DFT results

Calculations on SiO2 (I41/amd) (+4.5% biaxial strain in the (100) plane, other dimensions held) with GGA-PBEsol yield a strain-induced change in total energy of 53.47 meV/atom and a mean biaxial stress (tension positive) of 20.31 GPa.
Calculations on wurtzite GaP (P63mc, #186) (under uniaxial strain of -0.8% in the [0001] direction) with GGA-PBEsol yield a strain-induced change in total energy of 0.784 meV/atom and a uniaxial stress (+ tensile, − compressive) of -1.431 GPa.
With MACE-MPA-0 (machine-learned potential), we obtain for InSc2AlN4 (P-4m2) (-1.5% uniaxial strain along [100]) a strain-induced change in total energy of 1.437 meV/atom and a uniaxial stress (+ tensile, − compressive) of -2.245 GPa.
Calculations on trigonal AlCuTe2 (P3m1, #156) ((0001)-plane biaxial strain: +0.5%) with PET-MAD-S 1.6+D3(BJ) (machine-learned potential) yield a strain-induced change in total energy of 0.498 meV/atom and a mean biaxial stress (tension positive) of 0.573 GPa.
Calculations on rhombohedral BiLiO6SnTi (R3, #146) (uniaxially strained by +2.25% along [11-20], zero transverse strain) with PET-OMat-S (machine-learned potential) yield a strain-induced change in total energy of 3.258 meV/atom and a uniaxial stress (+ tensile, − compressive) of 3.509 GPa.
Calculations on 1T-HfS2 ((0001)-plane biaxial strain: -0.8%) with PBE+D3(BJ) yield a strain-induced change in total energy of 1.614 meV/atom and a mean biaxial stress (tension positive) of -1.412 GPa.
Calculations on trigonal Hg4S7SeZn4 (P3m1, #156) (under uniaxial strain of -4.5% in the [0001] direction) with Stillinger-Weber (force field) yield a strain-induced change in total energy of 12.95 meV/atom and a uniaxial stress (+ tensile, − compressive) of -3.787 GPa.
With SevenNet-l3i5 (machine-learned potential), we obtain for a sheet of S2Se2SnTi (under an in-plane biaxial strain of -0.5%) a strain-induced change in total energy of 0.429 meV/atom and a mean in-plane 2D stress (positive = tensile) of -0.357 N/m.
With PET-OMAD-S (machine-learned potential), we obtain for orthorhombic LiNaSb2Se4 (Pmm2, #25) (uniaxially strained by +2% along [001], zero transverse strain) a strain-induced change in total energy of 1.292 meV/atom and a uniaxial stress (+ tensile, − compressive) of 0.732 GPa.
With PET-OMAD-S (machine-learned potential), we obtain for willemite-II N4Si3 (I-43d, #220) ((111)-plane biaxial strain: +2.4%) a strain-induced change in total energy of 19.36 meV/atom and a mean biaxial stress (tension positive) of 13.11 GPa.
With PET-OMAD-S (machine-learned potential), we obtain for orthorhombic Ag2BrCl3Na2 (Pmm2, #25) (biaxially strained by +2.4% in the (001) plane, cell otherwise fixed) a strain-induced change in total energy of 5.713 meV/atom and a mean biaxial stress (tension positive) of 1.615 GPa.
Calculations on Pb4SeS3 (Pm-3m) (+2.4% biaxial strain in the (001) plane) with GGA-PBE yield a strain-induced change in total energy of 12.37 meV/atom and a mean biaxial stress (tension positive) of 2.792 GPa.
Calculations on monoclinic As3Ga5InP3 (Cm, #8) ((001)-plane biaxial strain: -0.75%) with GFN1-xTB (tight binding) yield a strain-induced change in total energy of 0.957 meV/atom and a mean biaxial stress (tension positive) of -0.883 GPa.
Calculations on monoclinic ordered Hf0.5Ti0.5O2 (P21, #4) (under uniaxial strain of -1% in the [100] direction) with GGA-PBE yield a strain-induced change in total energy of 0.861 meV/atom and a uniaxial stress (+ tensile, − compressive) of -2.288 GPa.
With DFT-LDA, we obtain for tetragonal Be2GeLiSi (P4/nmm, #129) (biaxially strained by -1.5% in the (001) plane, cell otherwise fixed) a strain-induced change in total energy of 3.939 meV/atom and a mean biaxial stress (tension positive) of -3.111 GPa.
Calculations on tetragonal Ba2O9SrTi3 (P4mm, #99) ((001)-plane biaxial strain: -1.2%) with rigid-ion Morse (force field) (remark: doubtful) yield a strain-induced change in total energy of 2.638 meV/atom and a mean biaxial stress (tension positive) of -2.842 GPa.